Calculations on interstitial C near the interface of nitrided SiO2 on 4H-SiC(11-20) (5.3 Å into the amorphous SiO2 from interface 2, bonded to 1 O + 1 Si at charge +2, bonded to 1 O + 2 Si at charge -1) with HSE06 hybrid DFT (remark: one site in one model; this method missed its lab check) yield an isotropic C-13 hyperfine coupling of the atom with the most spin at charge state -1 of 37.2 MHz.